DFT results

MoIr2Al (P4/mmm) | MACE-MPA-0 (machine-learned potential) | bulk modulus 306 GPa
LaGaSe2 (Pm) | MACE-MPA-0 (machine-learned potential) | bulk modulus 54 GPa